4H-SiC (P6_3mc), carbon-oxygen pair (CSi–OC), 4H polytype, charge 0, Cs symmetry, atom: the defect's C, with 3 C as neighbours; PBEsol at r2SCAN's lattice; largest wavenumber from the one-atom partial Hessian (rest of the lattice frozen): 800 cm^-1
β-Si3N4, boron-hafnium pair (BSi–HfSi), charge -1, C1 but nearly Cs symmetry, atom: the defect's B, with 4 N as neighbours; r2SCAN meta-GGA; largest wavenumber from the one-atom partial Hessian (rest of the lattice frozen): 812 cm^-1; ν̃_E (intermediate-stiffness axis, all other atoms fixed): 759 cm^-1; Einstein wavenumber along the softest principal axis (all other atoms fixed): 526 cm^-1
Si-I, boron-platinum pair (BSi–PtSi), charge +1, C3v symmetry, atom: the defect's B, with 3 Si and 1 Pt as neighbours; r2SCAN meta-GGA; largest wavenumber from the one-atom partial Hessian (rest of the lattice frozen): 549 cm^-1; ν̃_E (intermediate-stiffness axis, all other atoms fixed): 541 cm^-1; Einstein wavenumber along the softest principal axis (all other atoms fixed): 445 cm^-1